Task: estimate the optB88-vdW//rev-vdW-DF2 result for the reaction Pt(CH3)2(CO)2(g) → Pt(s) + 1/3 C2H2(g) + 2 CO(g) + 4/3 CH4(g) (remark: this method missed its lab check, putting depositions too far uphill).
Answer: electronic reaction energy ΔE_r 0.67 eV, ΔG at 200 °C with each gas at 1 bar -1.07 eV, ΔG at 300 °C with each gas at 1 bar -1.40 eV and ΔG at 400 °C with each gas at 1 bar -1.72 eV

Q: What does HSE give for a V_O–2F complex near the Al₂O₃/Al₀.₂₅Ga₀.₇₅N(0001) interface (0.8 Å deep in a-Al₂O₃ on Ga-face Al₀.₂₅Ga₀.₇₅N (0001), interface 1) (remark: one site in one model; a nearby site is lower; a lower state of another sort isn't counted; a lower structure may be missing; not checked against measurements)?
A: The E_b(2 F), free-atom reference, positive if bound, E_F at E_V(Al₀.₂₅Ga₀.₇₅N) is 5.23 eV and the energy to remove 2 F atoms to the free-atom limit, Fermi level at the Al₀.₂₅Ga₀.₇₅N midgap is 8.95 eV.

Q: What does optB88-vdW//rev-vdW-DF2 give for the reaction Zr(CH3)2* → Zr(CH3)* + CH3* on Al-terminated D023-ZrAl3(110) (remark: the same calculation in rev-vdW-DF2 missed its lab check; the saddle has no imaginary mode on a rigid slab)?
A: The E_a from the adsorbed reactant is 0.91 eV.

Q: What does RPBE at r²SCAN's lattice give for interstitial H in alpha-quartz GeO2 in P3121 (charge +1, C1 symmetry, local vibrational mode: the 3rd highest of 3, a bend or wag of H across its bond to O, in a phonon gap) (remark: its lab check passed, but had no case like this)?
A: The mode frequency (harmonic) is 696 1/cm.

Q: What does r²SCAN+rVV10 give for the band of the Si-O stretch of OH bonded to Si and Zr (one mode per cell) at the reacting site before the step Zr-O-H* + HfCl4 → Zr-O-HfCl3* + HCl (earlier: ZrCl4 binds at O-H and loses Cl as HCl, then H2O replaces the grafted group's Cl with OH, releasing HCl (three times)) on α-cristobalite SiO₂(101) with a single-silanol density of 4.9 nm⁻² (A_cell = 1.6 nm²)?
A: The average bond length for the stretching mode is 1.665 angstrom and the longitudinal Cartesian force constant between the bonded atoms is 20.4 eV/Å².

Q: What does r²SCAN give for a pair of substitutional tantalum (replacing molybdenum) and interstitial hydrogen atoms in Mo in Im-3m (cell with 108 lattice sites, defect–defect distance 3.62 Å, 1 bridging host atom, H 4-fold coordinated to Mo)?
A: The closest H-Mo contact is 1.83 angstrom.

Task: estimate the optB86b-vdW on r²SCAN geometries result for Cd impurity in WN in Pm-3m (rich limits from the elemental reference phases or the onset of spontaneous vacancy formation, neglecting secondary compound phases) (remark: not checked against measurements).
Answer: equilibrium E_a for interstitial diffusion from the ground-state site, W-rich 4.88 eV and equilibrium E_a for interstitial diffusion from the ground-state site, N-rich 5.96 eV

Q: What does CCSD(T) with measured sublimation enthalpies give for the reaction NiCp(NO)(g) + 1/2 (CH3)3CNH2(g) → Ni(s) + 9/4 C2H4(g) + 3/2 HCN(g) + CO(g)?
A: The ΔH(298 K) of reaction is 1.19 eV.

Task: estimate the ωB97M-V//r²SCAN+rVV10 result for the reaction Cl* + H* → HCl(g) (recombinative desorption) at two bonded surface atoms (Al-Cl and Sb-H) on otherwise unpassivated AlSb(110) surface (lateral cell area of 1.61 nm²) (remark: r2SCAN+rVV10 missed its lab check on barriers).
Answer: activation energy 1.74 eV, reverse reaction barrier relative to the adsorbed product state 0.45 eV and energetic span of the reaction path, desorption included (largest rise from any state to a later one) 1.74 eV

Q: What does r²SCAN ΔSCF give for the (Hf_La + Hf_La) complex in hexagonal La₂O₃ (charge 0, on the O site with 4 La at 2.37 to 2.45 Å, atom: Hf with 6 O at 2.10 to 2.16 Å, part of the defect) (remark: such values missed their lab check, which had only other elements; the frozen core may make Hf's shifts 10 to 20% too large)?
A: The Hf 4f XPS chemical shift vs. Hf on the La site (q = +1) is -0.47 eV, the initial-state contribution to the Hf 4f core-level shift relative to substitutional Hf on the La site in charge state +1 is -0.19 eV and the Hf 4f XPS shift due to final-state effects (referenced to hafnium substituting for lanthanum in the +1 charge state) is -0.28 eV.

Q: What does ωB97X-D3(BJ) give for the product complex of the gas-phase ligand exchange HfF4 + Ga(CH3)3 → Hf(CH3)F3 + Ga(CH3)2F (singlet)?
A: The separation of the gallium and fluorine atoms between which the reaction forms a bond is 1.98 angstrom and the Mayer bond index of the Ga-F bond that the reaction creates is 0.41.

Q: What does LAK on r²SCAN+rVV10 geometries give for oxygen-doped 2H-MoTe₂ (P63/mmc) at a doping level of 5.4×10²⁰ atoms/cm³ (2.08% Te-site substitution) (layered bulk, neutral dopants in a periodic supercell, undoped r2SCAN+rVV10 lattice parameters, without SOC) (remark: not checked against measurements)?
A: The number of free carriers per dopant atom in the host bands is 0.00.